First-principles data

TaN(001)–amorphous HfO2–TaN(001) junction, Ta atom (bonded to 4 N at 2.14 to 2.27 Å; 0.3 Å outside the electrode's outer plane) in a stack by PBEsol ΔSCF on r2SCAN geometries (remark: atoms' shifts narrowly missed their lab check; one small model of the interface) -> difference of the Ta 4f binding energy from that of gaseous TaF5 (the solid's counted from the Fermi level, and the gas's from the vacuum level) -11.80 eV, core-level Ta 4f binding-energy shift (relative to the mean line inside the electrode) -0.46 eV, initial-state part of the Ta 4f shift (relative to the mean line inside the electrode) -0.48 eV, final-state (screening) part of the Ta 4f shift (relative to the mean line inside the electrode) 0.02 eV